DFT results

Task: estimate the one-shot HSE06 on r2SCAN+rVV10 orbitals and geometries result for a free-standing (001) slab of polar orthorhombic (Pca21) Hf0.5Zr0.5O2 with 6 cation layers (polar axis c, Hf and Zr in alternate planes, 1×2 cell, with 2 × (OH⁻ added on the positive face and H⁺ added on the negative face), doped with 2 Nd for Hf and 1 O vacancy per 53 Å² cell, dopants in the outermost cation layer at the polarization's positive face) (remark: not checked against measurements; includes a lasting rearrangement of the host).
Answer: Nd solution energy with hexagonal Nd2O3 as source and monoclinic HfO2 as sink -0.608 eV per Nd